DFT results

Calculations on BaPtBiSb [Cmcm, #63] with r2SCAN+rVV10 yield a mean Bader basin volume (Ba) of 28.1 Å³, a mean Bader basin volume (Pt) of 25.8 Å³, a mean Bader basin volume (Bi) of 38.5 Å³ and a mean Bader basin volume (Sb) of 24.2 Å³.